HfNbO4 (P-4m2), V substituting for Hf, 1 in 4 by DFT-PBE → density of states within about 0.4 eV of the Fermi level 0.610 states/eV per atom